With PBEsol+DMFT, we obtain for rhombohedral AgFe2IO6 in R3 a max. long-lived d moment (PM state) of 4.702 μ_B and a max. d-shell μ_inst of 4.730 μ_B.
With AM05, we obtain for orthorhombic BaAl2Se4 in Cccm (remark: doubtful: it includes the strain energy of another functional's geometry) a formation energy of -1.28 eV atom⁻¹.
With PET-OMAD-S (machine-learned potential), we obtain for tetragonal Ti2RuZn in P4/mmm a C44 of 80.24 GPa, a Poisson's ratio (Hill) of 0.292, a longitudinal acoustic velocity (polycrystalline average) of 5.783 km/s, a shear sound speed (polycrystalline) of 3.134 km/s and a Θ_D (elastic) of 426.3 K.
Calculations on tetragonal Na2AlGaS4 in I-4 with PET-OMAD-S (machine-learned potential) yield a lowest zone-center optical phonon frequency (negative if imaginary) of 87.27 cm-1.
Calculations on Ag2TeI6 in R-3 with DFT-LDA yield a C33 of 27.33 GPa, a C44 of 9.61 GPa and a Poisson's ratio (Hill) of 0.314.
Calculations on orthorhombic Al3BPAsSb2 in Amm2 with DFT (PBEsol) (remark: doubtful) yield a lowest zone-center optical phonon frequency (negative if imaginary) of 46.20 cm-1.
With HSE06 hybrid DFT, we obtain for tetragonal Zn4AuCu in P4/mmm (on the lattice of Pd4AuCu) a calculated band gap E_g of 0.00 eV.
Calculations on orthorhombic Hg3ZnS2Te2 in Amm2 with DFT (PBEsol) yield a Θ_D (elastic) of 157.1 K.
Calculations on rhombohedral In2Al2Sb3As in R3m with WC yield a calculated band gap E_g of 0.00 eV.
Calculations on monoclinic V4Ni in C2/m (-1.5% biaxial strain in the (001) plane) with r²SCAN+rVV10 yield a DOS near E_F (about ±0.2 eV) of 1.135 states/eV per atom, an elastic strain energy of 5.207 meV per atom and an average in-plane normal stress (+ tensile, − compressive) of -4.114 GPa.
Calculations on rhombohedral In6AlP5As2 in R3m with DFT (PBEsol) yield an incompressibility of 66 GPa.
With HSE06 hybrid DFT, we obtain for Mg2YAg3 in P4/mmm a V/N of 20.5 A^3/atom.
Calculations on Be3Zn3S5Se in P3m1 (+2% biaxial strain in the (0001) plane, other dimensions held) with DFT (PBEsol) yield a lowest zone-center optical phonon frequency (negative if imaginary) of 46.53 cm-1, an average electronic part of the relative permittivity of 5.854, a long-wavelength refractive index n_∞ averaged over polarisation directions of 2.419 and an extraordinary minus ordinary refractive index of 0.013.
With MACE-MPA-0 (machine-learned potential), we obtain for tetragonal MnCo5Pd2 in I4/mmm an incompressibility of 164 GPa.
With PET-OMat-S+D3(BJ) (machine-learned potential), we obtain for tetragonal HgAg2SiTe4 in I-42m a V/N of 30.9 A^3/atom.
Calculations on tetragonal TiCoAl5 in P4/mmm with OFR2 yield a DOS near E_F (about ±0.2 eV) of 0.376 states/eV per atom.
Calculations on IrPt in R-3m (on the lattice of IrRh) with r2SCAN meta-GGA yield an avg. NN distance r_NN of 2.700 angstrom and a ⟨d_NN⟩ (Pt site, 12-fold coordination) of 2.702 angstrom.
With MACE-MPA-0 (machine-learned potential), we obtain for trigonal BaLaPt2Zn2 in P-3m1 a lowest zone-center optical phonon frequency (negative if imaginary) of 54.17 cm-1.
With DFT (PBEsol), we obtain for orthorhombic Mo2Al3 in Fdd2 (on the lattice of Nb2Al3) a DOS near E_F (about ±0.2 eV) of 0.781 states/eV per atom.
Calculations on rhombohedral ordered Mg0.75Zn0.25Se in R-3m with DFT (PBEsol) yield a C13 of 39.06 GPa, a C33 of 127.2 GPa, a C44 of 40.31 GPa, a Poisson's ratio (Hill) of 0.252, a longitudinal acoustic velocity (polycrystalline average) of 5.072 km/s and a shear sound speed (polycrystalline) of 2.920 km/s.
Calculations on tetragonal MgRh2B2 in I4/mmm with DFT (PBEsol) yield an incompressibility of 208 GPa.
Calculations on tetragonal SiGe13 in I-4m2 with PET-OMat-S (machine-learned potential) (remark: without LO-TO splitting) yield an ω_max(Γ) of 375 cm-1.
With r2SCAN meta-GGA, we obtain for rhombohedral Pb3SnS4 in R-3m (at 6 GPa) (remark: without LO-TO splitting) an ω_max(Γ) of 260 cm-1.
Calculations on orthorhombic Ta2WMoC4 in Amm2 with DFT (PBEsol) yield an intrinsic resistivity at 300 K of 40.5 uOhm cm.